We ran r²SCAN+rVV10 on Fr2AsBr5 (space group I4mm, tetragonal) and found that its energy above hull (E_hull) is 43 meV per atom, its ρ is 4.81 g/cm^3 and its SOC-corrected formation energy is -1.268 eV per atom.